Computed values

- AlInN₃Sc in P3m1, No. 156, neutral N vacancy defect (Vac(N)) (next to 3 In and 3 Sc), 24-atom cell: DFT-PBE mean outward NN displacement Δr around the defect -0.004 Å, maximum host-atom displacement 0.068 Å
- Cd₂SSe in P3m1, No. 156, neutral Cd vacancy defect (Vac(Cd)) (next to 4 S), 32-atom cell: DFT-r2SCAN mean outward NN displacement Δr around the defect -0.011 Å, maximum host-atom displacement 0.100 Å
- HfS₈Se₄Sn₄Zr in P1, No. 1, neutral S vacancy defect (Vac(S)) (site 8 of 8), 36-atom cell: r2SCAN+D3(BJ) mean outward NN displacement Δr around the defect 0.021 Å, maximum host-atom displacement 0.678 Å
- BaO₆PbSn₂ in Amm2, No. 38, neutral Sn vacancy defect (Vac(Sn)), 30-atom cell: DFT-PBE mean outward NN displacement Δr around the defect 0.170 Å, maximum host-atom displacement 0.860 Å
- Ge₃Sn in P6₃mc, No. 186, neutral Ge vacancy defect (Vac(Ge)) (next to 1 Ge and 3 Sn), 32-atom cell: DFT-PBEsol mean outward NN displacement Δr around the defect -0.457 Å, maximum host-atom displacement 0.499 Å
- Ge₂Si in P1̄, No. 2, neutral Ge vacancy defect (Vac(Ge)) (site 2 of 4), 24-atom cell: DFT-r2SCAN mean outward NN displacement Δr around the defect -0.120 Å, maximum host-atom displacement 0.281 Å
- HfSi₆Ta₂ in C222, No. 21, neutral Hf vacancy defect (Vac(Hf)), 36-atom cell: DFT-r2SCAN mean outward NN displacement Δr around the defect -0.099 Å, maximum host-atom displacement 0.160 Å
- Mo₂Se₈VW in P6̄m2, No. 187, neutral Mo vacancy defect (Va(Mo)), 36-atom cell: PBE+D3(BJ) mean outward NN displacement Δr around the defect -0.032 Å, maximum host-atom displacement 0.053 Å